DFT results

According to DFT (LDA), Na₄Ag₂SbAs in Amm2 (remark: doubtful: it includes the strain energy of another functional's geometry) has a formation energy referenced to the Cmcm phases of Na₂AgSb and Na₂AgAs of 4.543 meV/atom.